Computed values

crystal, case, method, remark, initial-state O 1s binding-energy shift (relative to its element's mean in the defect-free film) [eV], initial-state O 1s binding-energy shift (relative to the same atom without the defect) [eV]
InGaZnO4 in a low-density amorphous state at 4.75 g/cm³, "O atom (bonded to 1 Ga and 2 Zn; 3.89 Å from the defect) at interstitial H (charge -1; as a hydroxyl; nearest metals Ga at 2.4 Å, Ga at 2.5 Å, Zn at 2.5 Å, Zn at 3.2 Å and In at 3.4 Å)", r²SCAN, "not checked against measurements; a learned potential made the glass; metals trap two of the electrons, and in HSE06 such forms are almost never as stable as charge +1; includes a lasting rearrangement of the glass; without the cell's charged background, about 0.2 eV higher per unit of positive charge; with the core hole its sign may differ", 0.17, 0.53